{"formula": "CoMnGaO4", "sg": "#91", "xc": "r2SCAN+U", "size of the Mn NMR quadrupolar coupling C_Q [MHz]": 35.9, "position of the highest-frequency peak in the manganese NQR spectrum [MHz]": 10.2, "V_zz(Ga) [×10²¹ V/m²]": 5.66, "η of the EFG at Ga": 0.47, "size of the Ga NMR quadrupolar coupling C_Q [MHz]": 23.4, "position of the highest-frequency peak in the gallium NQR spectrum [MHz]": 12.1}
{"formula": "TiFe3Si2", "sg": "#164", "xc": "r2SCAN", "d_NN(Fe–Si) [Å]": 2.35, "d_NN(Ti–Fe) [Å]": 2.42}
{"formula": "AgCoF3", "sg": "#12", "xc": "r2SCAN+U", "ΔE_f [eV per atom]": -1.9}
{"formula": "Fe6CoNi", "sg": "#166", "xc": "r2SCAN", "real dielectric function ε_1(633 nm)": -2.9, "imaginary part of the dielectric function at 633 nm": 21}
{"formula": "HfTa3Ga2", "sg": "Fmm2", "xc": "r2SCAN", "elastic constant C11 [GPa]": 337, "elastic constant C12 [GPa]": 98.8, "elastic constant C13 [GPa]": 114, "elastic constant C22 [GPa]": 341, "elastic constant C23 [GPa]": 105, "elastic constant C33 [GPa]": 329}
{"formula": "NbCoRu2", "sg": "#38", "xc": "r2SCAN", "V_zz(Co) [×10²¹ V/m²]": 3.68, "η of the EFG at Co": 0.35, "size of the Co NMR quadrupolar coupling C_Q [MHz]": 37.4, "position of the highest-frequency peak in the cobalt NQR spectrum [MHz]": 7.91}
{"formula": "Sc8AsTe4Se3", "sg": "#166", "xc": "r2SCAN", "ΔE_f [eV per atom]": -1.5}
{"formula": "SrNi(CN)4·5H2O", "sg": "C2/m", "xc": "r2SCAN+rVV10", "N 2p orbital occupancy per atom": 3.7, "centre of gravity of the occupied N 2p states with respect to the top of the valence band [eV]": -3.40, "H 1s orbital occupancy per atom": 0.4, "centre of gravity of the occupied H 1s states with respect to the top of the valence band [eV]": -7.75}
{"formula": "K2TlMnI6", "sg": "#1", "xc": "HSE06", "max abs(m) in Mn atomic spheres [Bohr magnetons]": 4.52, "max abs(m) in Tl atomic spheres [Bohr magnetons]": 0.18}
{"formula": "NiPtGa2", "sg": "#12", "xc": "r2SCAN", "unscreened Drude ħω_p [eV]": 5.03, "smallest principal Drude plasma energy ħω_p [eV]": 4.75, "lowest plasmon energy [eV]": 14.73, "localized surface plasmon resonance quality factor −ε_1/ε_2 at 633 nm": 0.16, "α_s (opaque sample) [%]": 41, "fraction of daylight transmitted by a 10-nm-thick film [%]": 30}
{"formula": "C24H28N2O6", "sg": "#2", "xc": "r2SCAN+rVV10", "C 2p orbital occupancy per atom": 2.8, "centre of gravity of the occupied C 2p states with respect to the top of the valence band [eV]": -5.49, "H 1s orbital occupancy per atom": 0.6, "centre of gravity of the occupied H 1s states with respect to the top of the valence band [eV]": -6.49, "O 2p orbital occupancy per atom": 4.6, "centre of gravity of the occupied O 2p states with respect to the top of the valence band [eV]": -4.75}
{"formula": "TlPaBr6", "sg": "#12", "xc": "r2SCAN+rVV10", "Bader partial charge averaged over Tl sites [e]": 0.75, "Bader partial charge averaged over Pa sites [e]": 2.42, "Bader partial charge averaged over Br sites [e]": -0.53}
{"formula": "Nb3NiAl2N", "sg": "#227", "xc": "r2SCAN", "niobium 4d density of states at the Fermi energy per eV per niobium atom": 0.72, "nickel 3d density of states at the Fermi energy per eV per nickel atom": 0.69, "aluminum 3p density of states at the Fermi energy per eV per aluminum atom": 0.13, "nitrogen 2p density of states at the Fermi energy per eV per nitrogen atom": 0.15}
{"formula": "Y2Pd9Zn", "sg": "#123", "xc": "r2SCAN", "ΔE_f [eV per atom]": -0.7}
{"formula": "Nb5GaAs2", "sg": "#140", "xc": "r2SCAN", "V_zz(Ga) [×10²¹ V/m²]": 4.75, "η of the EFG at Ga": 0.00, "size of the Ga NMR quadrupolar coupling C_Q [MHz]": 19.7, "position of the highest-frequency peak in the gallium NQR spectrum [MHz]": 9.83, "V_zz(As) [×10²¹ V/m²]": 10.6, "η of the EFG at As": 0.44}
{"formula": "Ba3ScHf2O9", "sg": "#164", "xc": "r2SCAN", "d_NN(Hf–O) [Å]": 2.07, "d_NN(Sc–O) [Å]": 2.11, "d_NN(Ba–O) [Å]": 2.94}
{"formula": "Ca2MgPtO6", "sg": "P21/c", "xc": "r2SCAN", "d_NN(Pt–O) [Å]": 1.95, "d_NN(Mg–O) [Å]": 2.03, "d_NN(Ca–O) [Å]": 2.32}
{"formula": "CaPt2InGe", "sg": "#129", "xc": "r2SCAN", "Bader partial charge averaged over Ca sites [e]": 1.47, "Bader partial charge averaged over Pt sites [e]": -1.16, "Bader partial charge averaged over In sites [e]": 0.48, "Bader partial charge averaged over Ge sites [e]": 0.36}
{"formula": "TaClF8", "sg": "Pcca", "xc": "r2SCAN+rVV10", "electron density-of-states effective mass [mₑ]": 9.1, "CB effective density of states at 300 K [cm^-3]": 6.9e+20, "ΔE to next CB [eV]": 0.00, "valence-band hole effective mass [mₑ]": 23, "valence band DOS mass [mₑ]": 16, "effective density of states in the valence band at 300 K [cm^-3]": 1.6e+21}
{"formula": "LiRu2O4", "sg": "#62", "case": "Mössbauer signal from 99Ru nuclei", "xc": "r2SCAN", "average Mössbauer isomer shift (IS) referenced to ruthenium metal [mm/s]": -0.44}
{"formula": "In2TiBr2Cl4", "sg": "#12", "xc": "r2SCAN+U+rVV10", "Bader partial charge averaged over In sites [e]": 0.84, "Bader partial charge averaged over Ti sites [e]": 2.08, "Bader partial charge averaged over Br sites [e]": -0.59, "Bader partial charge averaged over Cl sites [e]": -0.65}
{"formula": "MoNiB2", "sg": "#62", "xc": "r2SCAN", "remark": "metallic, and in good metals electrons carry most of the heat", "Pugh's ratio B/G": 1.72, "P-wave velocity V_P [km/s]": 7.88, "shear sound velocity [km/s]": 4.51, "Debye-averaged speed of sound [km/s]": 5.01, "Debye temperature [K]": 711, "κ_L,min [W m⁻¹ K⁻¹]": 2.1}
{"formula": "Y4GaSb", "sg": "C2/c", "xc": "r2SCAN", "V/N [A^3/atom]": 29}
{"formula": "SrNi2F6", "sg": "#162", "xc": "r2SCAN+U", "Pugh's ratio B/G": 2.74, "P-wave velocity V_P [km/s]": 5.26, "shear sound velocity [km/s]": 2.61, "Debye-averaged speed of sound [km/s]": 2.93, "Debye temperature [K]": 363, "κ_L,min [W m⁻¹ K⁻¹]": 1.0}